Q: What does rev-vdW-DF2 give for the reaction HCOOH* → CHOH* + O* on Ir(211) precovered with 1.6 hfac per nm² (1.82 nm² cell, hfac: hexafluoroacetylacetonate)?
A: The r(O···C) of the scissile bond in the transition structure is 1.90 angstrom, the imaginary frequency of the transition state (magnitude, rigid slab) is 262 1/cm, the net QTAIM charge on the adsorbate in the transition state is -0.38 e and the zero-point vibrational energy correction to the forward reaction barrier is -0.03 eV.